DFT results

- reaction Ir(MeCp)(cod)* → Ir(MeCp)* + cod* on Ir(111) precovered with 3.7 NH per nm², 1.61 nm² cell, cod: 1,5-cyclooctadiene: r²SCAN+rVV10//rev-vdW-DF2 (remark: the same calculation in rev-vdW-DF2 missed its lab check on clean surfaces' barriers; the layer has a lower arrangement that the search missed; the layer rearranges into a higher form than its reference, and a lower one may exist; the search may have missed a lower arrangement of the layer; the path may rise further; only an estimate, as no saddle converged) activation barrier from the adsorbed reactant 2.70 eV, energy of the transition state relative to the gas-phase reactant 1.38 eV
- Zn(C2H5)2* dissociation into Zn(C2H5)* and C2H5* on Br-precovered Mo(110) (5.3 Br/nm²), in-plane cell area 1.12 nm²: RPBE//rev-vdW-DF2 (remark: the layer rearranges into a higher form than its reference, and a lower one may exist; the reactant is unbound in this method, so this means little; the top lies below the separated reactants or products) activation barrier from the adsorbed reactant -0.03 eV
- reaction Rh(EtCp)(cod)* → Rh(cyclo[CCH2CH2CHCHCH2CH2CH])(EtCp)* + H* on Rh(211), cod: 1,5-cyclooctadiene: rev-vdW-DF2 (remark: this method missed its lab check; an adsorbate's ring lies on the surface, and has nearly left its metal) activation barrier from the adsorbed reactant 0.47 eV
- AlH3(N(CH3)3)(a) → AlH2(N(CH3)3)(a) + H(a) over Ru (0001) at a F precoverage of 11.8 per nm², in-plane cell area 1.02 nm²: rev-vdW-DF2 (remark: this method missed its lab check on clean surfaces' barriers; an adsorbed state may be short-lived; it may split as it lands; the saddle has no imaginary mode on a rigid slab; the saddle is mainly another motion than the bond's breaking) activation barrier from the adsorbed reactant 0.00 eV
- the reaction HN(CH3)2* → N(CH3)2* + H* on Al/Cu-terminated θ-CuAl2(101): r²SCAN+rVV10//rev-vdW-DF2 (remark: the same calculation in rev-vdW-DF2 missed its lab check) activation barrier from the adsorbed reactant 1.12 eV, energy of the transition state relative to the gas-phase reactant -0.23 eV